Computed values

## ε-iron monosilicide, (0 0 1) slab, 8.8 Å film
DFT-PBEsol results
highest spin magnetic moment among all atomic sites: 1.556 Bohr magnetons

## ZrVF₆ (space group I4/mmm)
DFT-PBEsol results
highest spin magnetic moment among all atomic sites: 2.071 Bohr magnetons